DFT results

hydroxylated α-Al₂O₃(11̄02) slab bearing 4.1 terminal and 4.1 bridged OH per square nanometer of surface, band of the O-H stretch of OH bonded to Al and Hf (the lower in wavenumber of 2 such; one mode per cell) at the reacting site after the step O-H* + HfCl4 → O-HfCl3* + HCl, 1.2 nm² cell
functional: r²SCAN+rVV10
remark: not checked against measurements; the product may have lower forms
infrared band strength per cell for out-of-plane polarisation: 1.2 km/mol

TaSi2 (P6222), free-standing 1.2 nm thick (10-10) film, 17 atomic layers, both faces Si-terminated and cut 0.66 Å above the next Si layer, 300 K, current along [1-210]
functional: RPBE on rescaled r²SCAN geometries
remark: not checked against measurements
ballistic conductance per width G/W at -0.2 eV relative to the Fermi level: 3.69 G₀/nm
ballistic conductance per width G/W at -0.1 eV relative to the Fermi level: 3.64 G₀/nm
ballistic conductance per width G/W at +0.1 eV relative to the Fermi level: 4.53 G₀/nm
ballistic conductance per width G/W at +0.2 eV relative to the Fermi level: 3.96 G₀/nm

dangling bond on a silicon atom with two Si and one O nearest neighbors, in the vicinity of the SiO₂/Si(001) interface, 1.2 Å into the Si from interface 1, total charge +1, reaction: Si-H + H in a bond of the channel → bare Si + H2
functional: HISS + transition-state theory with a kT/h prefactor
remark: one path at one site in one model; the same calculation in HSE06 missed its lab check
log10 of the reverse-reaction rate per second with zero-point vibrational energy correction, 125 °C: 2.3
log10 of the reverse-reaction rate per second with zero-point vibrational energy correction, 400 °C: 6.9

non-crystalline SiO₂ with Si-CH₃ groups at 4.1 per nm², one impact of a neutral 15 eV Ar atom, incident along the normal, on a line that passes 0.98 Å from H 1.2 Å above the top and 1.54 Å from H 1.4 Å above the top, slab at 0 K
functional: r²SCAN molecular dynamics
remark: the total energy wasn't well conserved; one trajectory, not a mean; a learned potential made the glass
highest single-atom oxygen recoil energy in the target: 0.39 eV
highest single-atom silicon recoil energy in the target: 1.24 eV
highest single-atom carbon recoil energy in the target: 2.53 eV
highest single-atom hydrogen recoil energy in the target: 0.49 eV

slab of Pca2_1 Hf₀.₅Zr₀.₅O₂(111) in contact on both sides with the (111) surface of short-circuited iridium electrodes, 6 cation planes thick, ordered alloy, fcc Ir strained to fit the film, abrupt single-domain model, polarization counted from cubic fluorite, with 1/2 F added for each outermost cation at its top interface, polarized away from the top interface, at the interface that the polarization points away from
functional: r²SCAN+rVV10
remark: not checked against measurements
O(film)–Ir(electrode) contacts per unit interface area: 8.8 per nm²
d_min(O_film–Ir_electrode): 1.89 Å
⟨d⟩ of O(film)–Ir(electrode) contacts: 2.08 Å
F(film)–Ir(electrode) contacts per unit interface area: 2.2 per nm²
d_min(F_film–Ir_electrode): 2.34 Å
⟨d⟩ of F(film)–Ir(electrode) contacts: 2.34 Å

cubic diamond (carbon), Mn at a substitutional site, charge +1, 2 unpaired electrons
functional: r²SCAN + T-matrix
remark: not checked against measurements; leaves out scattering by the defect's spin or reorientation
lowest phonon scattering resonance frequency (sharp or broad) from phase-shift analysis: 7.2 THz

bixbyite indium(III) oxide, substitutional Te impurity at the O site, net spin 1 μB at charge +3 and 0 μB at charge +2, in a metastable form at charge +3
functional: HSE06
remark: it has rearranged away from the named sites; one charge is never the lowest (negative U)
configuration coordinate displacement ΔQ for the +3/+2 transition: 9.57 amu^½ Å
largest atom displacement on changing charge state, +3/+2: 0.62 Å

outward diffusion of N at the Mo(100) surface, the most weakly bound atom of an adsorbed layer of 5.0 N atoms/nm² (4 per cell), with the others left on the surface, from its most stable site 2.15 to 4.3 Å deep to that up to 2.15 Å deep
functional: r²SCAN+rVV10 on rescaled rev-vdW-DF2 geometries
remark: not checked against measurements
overall ΔE‡ (no ZPE correction): 2.30 eV

clean (101) face of TiO₂ in the anatase structure, surface Ti atom (bonded to 5 O, and to N of the adsorbate; 0.8 Å below the adsorbate-free surface's top heavy atom) beside intact adsorbed N2O, coverage 0.86 per nm²
functional: r²SCAN+rVV10
d_min(Ti–O): 1.80 Å
max. Ti-O bond distance: 2.05 Å
d(Ti–N_ads): 2.50 Å

adsorbate-free Ge(100) with buckled Ge-Ge dimers in a p(2×2) arrangement, C atom (bonded to 3 H and Al; one of 2 alike) of intact adsorbed AlMe2(OiPr), coverage 0.78 per nm²
functional: r²SCAN on r²SCAN+rVV10 geometries
ground-state partial charge on C from Bader analysis: -0.69 e
final-state Bader charge of C, including the core-hole charge: -1.37 e
increase in the adsorbate's Bader electron population with the core hole (an overestimate of the charge transfer): 0.17

an extra F atom in amorphous Cu50Ta50, in one cell, at the most stable site, with nearby atoms Ta 2.11, Ta 2.15, Ta 2.24, Ta 2.57 Å away, without zero-point energy
functional: r2SCAN
remark: not checked against measurements; a learned potential made the glass
solution energy per atom at the energetically most favourable site, relative to F₂(g): -2.79 eV

layered hexagonal (held flat) ZnO with Co on 4.17% of the cation sites, stress-free, one quasi-random Zn46Co2O48 cell
functional: PBEsol
remark: not checked against measurements; a structure has almost no gap, so the k-mesh may be too coarse
energy relative to the wurtzite phase: 121.8 meV per formula unit

surface reaction SiCl₂I(ads) → SiClI(ads) + Cl(ads) on ScSi(010) with mixed Sc/Si termination (c < a < b)
functional: rev-vdW-DF2
remark: not checked against measurements
reaction energy at infinite separation of the adsorbed species: -0.87 eV

bare C54-TiSi2(001), surface Ti atom (bonded to H and 8 Si, and to Se of the adsorbate; level with the adsorbate-free surface's top heavy atom) beside reacted H2Se (split into HSe (on Si and Ti) and H (on Si and Ti)), coverage 0.64 per nm²
functional: PBEsol ΔSCF on r²SCAN+rVV10 geometries
remark: its lab check passed, but had no case like this; the thin slab distorts; the surface is metastable, as it has a lower form; its calibration, in a metal, may not carry over; other products may be lower
binding energy of the Ti 2p3/2 photoemission line (zero at the Fermi level, calibrated using one measured line): 453.93 eV

near-interface Ga_Al in an a-Al₂O₃/a-In₃GaZn₂O₈ stack, 2.3 Å into the amorphous Al2O3 from interface 2, at a site bonded to 4 O
functional: HISS
remark: one site in one model; shallow levels aren't counted
stable charge q between the valence and conduction band edges of a-In₃GaZn₂O₈: 0.00 e

N₂H₄* + F* → NH₂NH* + HF* over Rh(111) at an F precoverage of 9.9 per nm², 1.01 nm² cell
functional: RPBE//rev-vdW-DF2
E_act vs. separately adsorbed reactants: 0.55 eV